First-principles data

| Formula | System | Functional | Remark | Result |
|---|---|---|---|---|
| a C dangling bond (backed by three Si) near the interface of SiO2 on the polar faces of 4H-SiC | 0.8 Å into the 4H-SiC from interface 2, the C face, (000-1), of 4H-SiC against SiO2, total charge 0, reaction: C-H + H2O → C-OH + H2 | r2SCAN+rVV10 | one path at one site in one model; a lower spin state wasn't relaxed; not checked against measurements | forward barrier 5.87 eV; reverse barrier 3.60 eV |
| undercoordinated Si atom with three O neighbours near the interface in model 3 of SiO2 on Si(001) | 3.6 Å into the amorphous SiO2 from interface 2, total charge 0, reaction: Si-H + HCl → Si-Cl + H2 | RPBE | one path at one site in one model; not checked against measurements | forward barrier 1.48 eV; reverse barrier 1.86 eV; reaction energy (final less initial state) -0.38 eV |
| O DB with two Al back bonds near the amorphous Al2O3/monolayer WSe2 interface | 1.3 Å into the amorphous Al2O3 from interface 1, total charge 0, reaction: O-H + H′2 → O-H′ + HH′ | r2SCAN+rVV10 | one path at one site in one model; not checked against measurements | forward barrier 0.79 eV; reverse barrier 0.79 eV; reaction energy (final less initial state) 0.00 eV |